Simulation summary

C1 Pt2 Y6 (C2/m, no. 12), temperature: 300; Boltzmann equation in the hybrid HSE06; mean relative phonon linewidth at 300 K (BTE, HSE06): 2.45 %; proportion of lattice thermal conductivity due to interband phonon tunnelling at 300 K (Boltzmann transport, HSE06): 6.03 %